Simulation summary

Crystal & Space group & Case & Functional & Remark & Result \\
\hline
amorphous InGaZnO$_{4}$ & - & Ga atom (with a share of the trapped electrons; neighbours O at 1.93, 1.94 and 2.00 Å; nearest metal In at 2.63 Å; 1.86 Å from the defect) at an O vacancy (charge 0; the missing O was bonded to 1 In and 2 Ga; nearest metals Ga at 1.9 Å, In at 2.2 Å, Ga at 3.0 Å, In at 3.0 Å and Zn at 3.5 Å) & LAK ΔSCF on r2SCAN geometries & not checked against measurements; a learned potential made the glass; includes a lasting rearrangement of the glass & E$_{B}$(Ga 2p) − ⟨E$_{B}$(Ga 2p, defect-free film)⟩ -0.17 eV \\
the gas-phase reaction Ti(OMe)3(OEt) → TiH(OMe)3 + MeCHO & - & - & ωB97M-V//PBE0-D3(BJ) & not checked against measurements & reaction enthalpy at 298 K 202.8 kJ mol⁻¹; reaction Gibbs energy, Δ$_{r}$G, at T = 298 K and p = 1 bar 154 kJ mol⁻¹; reaction Gibbs energy, Δ$_{r}$G, at T = 500 K and p = 1 bar 117 kJ mol⁻¹; reaction Gibbs energy, Δ$_{r}$G, at T = 700 K and p = 1 bar 81 kJ mol⁻¹ \\
amorphous 2:1:1 indium-gallium-zinc oxide & - & O atom (bonded to 1 In and 2 Ga; 3.43 Å from the defect) at an O vacancy (charge +2; the missing O was bonded to 2 In and 1 Ga; nearest metals In at 2.2 Å, Ga at 2.9 Å, Zn at 3.2 Å, In at 3.4 Å and Ga at 3.8 Å) & LAK on r2SCAN geometries & such values missed their lab check; a learned potential made the glass & C_Q (e²qQ/h) of ¹⁷O 4.97 MHz \\
SiMe3(OMe) adsorbed on bare TiN(100) & - & coverage 0.86 per nm², intact & r2SCAN+rVV10 & this method missed its lab check & E$_{slab}$+ads − E$_{slab}$ − E$_{ads}$,free -1.03 eV \\
gas-phase reaction SiH3(CH2Ph) → SiH2 + toluene & - & - & r2SCAN-D4//PBE0-D3(BJ) & - & reaction enthalpy at 298 K 245.2 kJ mol⁻¹ \\
a-GaZnO (Ga:Zn = 1:2) & - & O atom (bonded to 2 Ga and 1 Zn; 2.28 Å from the defect) at an O vacancy (charge +2; the missing O was bonded to 2 Ga and 2 Zn; nearest metals Ga at 2.1 Å, Zn at 2.4 Å, Zn at 2.8 Å, Ga at 3.0 Å and Zn at 3.4 Å) & HSE06 on r2SCAN geometries & such values missed their lab check; a learned potential made the glass; includes a lasting rearrangement of the glass & C_Q (e²qQ/h) of ¹⁷O 5.82 MHz \\
a-SiO$_{2}$ (4.1 OH/nm²) & - & reaction [C2H3O2]* + WF6 → F* + [C2H3O2]WF5 at a full inhibitor layer of acetic acid (bound by AcOH + OH* → C2H3O2* + H2O; 3.4 per nm²), 1.45 nm² cell & optB88-vdW//r2SCAN+rVV10 & not checked against measurements; an unconfirmed saddle; one patch of a glass that a learned potential made; the slab has a lower form & transition-state energy relative to the separated reactants 0.93 eV; ΔE‡ (from the adsorbed state) 1.44 eV \\
Y on the Hf sublattice at the 180° domain boundary on (010) in polar orthorhombic Hf$_{0.5}$Zr$_{0.5}$O$_{2}$ (Pca2_1, No. 29) & - & with the tetragonal pattern kept and the polar layers in register, cations ordered in planes that alternate along c, charge -1, defect at (0, 0, 0) of the non-polar parent's cell, one defect per 53 Å² of wall, wall moving with oxygen staying in its cation tetrahedron & PBEsol on r2SCAN+rVV10 geometries & not checked against measurements & clean-wall barrier for an equal wall area 0.127 eV \\
a-InGaO (In:Ga = 3:1) & - & O atom (neighbours In at 2.04 Å (which has 4 O), In at 2.06 Å (5 O), In at 2.09 Å (5 O); 2.54 Å from the defect) at an O vacancy (charge 0; the missing O was bonded to 2 In and 1 Ga; nearest metals Ga at 1.6 Å, In at 2.2 Å, In at 2.6 Å, Ga at 3.0 Å and In at 3.6 Å) & LAK ΔSCF on r2SCAN geometries & not checked against measurements; a learned potential made the glass & E$_{B}$(O 1s) − ⟨E$_{B}$(O 1s, defect-free film)⟩ 0.08 eV \\
cubic W & Im$\bar{3}$m & arsenic on the tungsten sublattice at the γ$_{us}$ configuration for (110) slip by 1/2[1$\bar{1}$1] & r2SCAN & - & Bader charge of As at the site nearest the fault plane -0.76 e; shortest interatomic distance from As at the site adjacent to the fault plane (closest site) 2.699 angstrom; arsenic Bader net charge away from the fault (bulk-like site) -0.72 e; distance between As and its closest neighboring atom, far from the fault 2.756 angstrom; V$_{rel}$ (far from the fault) -1.4 Å³ \\
SiMe3(NMe2) adsorbed on Co(0001), with a full layer of H in fcc hollows & - & coverage 1.19 per nm², intact & r2SCAN+rVV10 & not checked against measurements & E$_{slab}$+ads − E$_{slab}$ − E$_{ads}$,free -0.64 eV \\
Th at the Σ7 (321)[-111] symmetric tilt grain boundary in fcc Ir & - & one solute atom per 0.83 nm² & r2SCAN & only its sign was checked against measurements & Δ(2γ_int) per solute atom in the Rice-Wang model, solute in the as-cleaved position (negative = embrittling) -2.69 eV; Δ(2γ_int), solute left at its as-cleaved site -0.52 J m-2 \\